Compound; Case; Functional; Remark; Isotropic ¹⁹F hyperfine coupling a [MHz]; Axial ¹⁹F hyperfine coupling b (A∥ = a + 2b) [MHz]
theta-Al₂O₃; (F_O + F_O) complex, charge +1, spin 1/2, on the O site with 3 Al at a mean 1.83 Å and the O site with 3 Al at a mean 1.79 Å, about C1 symmetry, nucleus: F with 3 Al at 1.85 to 2.12 Å, part of the defect, 1.85 Å from the atom with the most spin; r2SCAN on HSE06 geometries; "this charge is never the stable one; in a test radical the isotropic part was over 25% off the all-electron value"; 733; 54.5